Computed values

1. Y7CoI12 [R-3, No. 148]: r2SCAN+rVV10 bulk modulus B 22 GPa
2. PdAsSe [P21/c, No. 14]: r²SCAN optical reflectivity R at 450 nm 52 %, optical reflectivity R at 550 nm 48 %, optical reflectivity R at 633 nm 48 %, optical reflectivity R at 650 nm 47 %
3. Y2MnRu3 [R-3m, No. 166]: r²SCAN imaginary part of the dielectric constant due to interband transitions at 3 eV 16, imaginary part of the dielectric constant due to interband transitions at 5 eV 7.3
4. Th5PSe4 [I4/mmm, No. 139]: r2SCAN+rVV10 shortest Th–P bond length 2.85 Å, shortest Th–Se bond length 2.95 Å